- beta-PbO2 (P42/mnm): PBEsol minimum optical phonon frequency ω_min at the Γ point (imaginary modes negative) 12.69 cm⁻¹
- Sr3Hf3In2C2 (P-4m2): PET-OMat-S (machine-learned potential) atomic volume 23.6 Å^3/atom
- WAl (P-6m2): PET-OMat-S (machine-learned potential) E_f 0.01 eV atom⁻¹
- AlI3O9 (P63): SevenNet-0 (machine-learned potential) atomic volume 14.8 Å^3/atom